Simulation summary

alpha-GeTe, substitutional tin on the germanium site
functional: hybrid DFT (HSE06)
remark: this method missed its lab check
sole stable charge state: 0.00 e

InP, substitutional gallium on the indium site
functional: r2SCAN+rVV10 with HSE06 band edges
sole stable charge state: 0.00 e

cubic BAs (space group F-43m), Ga on B's site
functional: r2SCAN with HSE06 band edges
sole stable charge state: 0.00 e

cubic C (space group Fd-3m), oxygen interstitial
functional: r2SCAN with HSE06 band edges
remark: a further charge may be stable; a lower state may be missing
sole stable charge state: 0.00 e

tungstenite (WS2) (space group P63/mmc), oxygen interstitial
functional: r2SCAN+rVV10 with HSE06 band edges
remark: a further charge may be stable; a lower state may be missing
sole stable charge state: 0.00 e